compound & symmetry & functional & volume [Å³ per atom] \\
\hline
molybdenum oxytetrachloride & No. 79 & r2SCAN+rVV10 & 23.0 \\
gold aluminum sulfide (AuAlS$_2$) & No. 84 & PBEsol+D3(BJ) & 22.5 \\